{"formula": "CuCdHgAlS4", "sg": "No. 82", "xc": "PBEsol", "C33 [GPa]": 90.17, "C44 [GPa]": 34.35, "maximum phonon frequency at Γ (simulation cell) [cm-1]": 434.9, "mixing enthalpy with respect to I-4 CuHg2AlS4 and I-4 CuCd2AlS4 [meV atom⁻¹]": -0.167, "Poisson's ratio ν_H in the Hill approximation": 0.351, "polycrystalline longitudinal sound velocity [km/s]": 4.523}
{"formula": "TaRu3Ge2", "sg": "No. 123", "case": "(110) facet, film 8.5 angstroms in thickness", "xc": "PBEsol", "electronic density of states near the Fermi level (within about 0.2 eV) [states/eV per atom]": 0.397}
{"formula": "L10 NiFe", "sg": "P4/mmm", "case": "Ge substituting for Ni, 12.5% Ge", "xc": "PBEsol", "electronic density of states near the Fermi level (within about 0.4 eV) [states/eV per atom]": 0.851, "spin polarisation near the Fermi level [%]": -29.51, "net spin magnetic moment per cell [μB]": 23.43, "max. atomic spin moment m_s [μB]": 2.473}
{"formula": "SiC2N4", "sg": "Pn-3m", "case": "Be substituting for C, 1 in 16", "xc": "HSE06", "energy of substitution [eV]": 3.2}
{"formula": "SrCaMgP2", "sg": "No. 36", "case": "(110) facet, film 8.2 angstroms in thickness", "xc": "HSE06", "calculated band gap E_g [eV]": 1.5}
{"formula": "InAlP2", "sg": "Pmm2", "case": "neutral P vacancy (site 3 of 6), 24-atom cell, from the pure elements", "xc": "HSE06", "remark": "doubtful: it includes the strain energy of another functional's geometry", "E_f [eV]": 3.6}
{"formula": "Te4O9", "sg": "No. 148", "case": "point defect Pt_Te (6-fold site), 1 out of 8", "xc": "r2SCAN+rVV10", "a [Å]": 9.318, "cell length c [Å]": 14.17, "mean dopant-site bond length (CN = 6) [Å]": 1.963, "volume change per atom [%]": -1.689}
{"formula": "V3S4", "sg": "No. 176", "case": "point defect W_V, 1 out of 12", "xc": "HSE06", "energy of substitution [eV]": 1.1}
{"formula": "scheelite-type CaMoO4", "case": "point defect Er_Ca, 1 out of 4", "xc": "v2-sregTM", "net spin magnetic moment per cell [μB]": 2, "max. atomic spin moment m_s [μB]": 2.716}
{"formula": "Mg14MnBi", "sg": "No. 187", "case": "point defect Mn_Mg^{×} (next to 1 Bi, 10 Mg and 1 Mn), 32-atom supercell, elemental reference states", "xc": "HSE06", "remark": "doubtful: it includes the strain energy of another functional's geometry", "E_f [eV]": 0.3}
{"formula": "CsSmS2", "sg": "No. 166", "case": "(11-20) facet, film 4.2 angstroms in thickness", "xc": "HSE12s", "net magnetization [μ_B/atom]": 1.2}
{"formula": "GeAsSe", "sg": "No. 12", "case": "sheet, N = 2 layers", "xc": "HSE06+D3", "mean NN distance [Å]": 2.400, "vertical height h between the lowest and highest atoms [Å]": 9.249, "mean layer spacing [Å]": 5.855}
{"formula": "YAlSi", "sg": "No. 189", "case": "(10-10) facet, film 6.0 angstroms in thickness", "xc": "rMS-RPBEl", "work function Φ [eV]": 2.8}
{"formula": "HfTi3Mo4C8", "sg": "P2/m", "case": "neutral C vacancy (site 3 of 3), 32-atom cell, from the pure elements", "xc": "r2SCAN", "E_f [eV]": -0.1}
{"formula": "m-LaNbO4", "case": "point defect Ni_Nb, 1 out of 4", "xc": "DD-RSH-CAM", "calculated occupied-unoccupied gap [eV]": 1.340, "net spin magnetic moment per cell [μB]": 5, "max. atomic spin moment m_s [μB]": 2.353}
{"formula": "SrCuGaN", "sg": "P4/nmm", "case": "(100) surface, 7.5 Å film", "xc": "rev-vdW-DF2", "work function Φ [eV]": 2.9}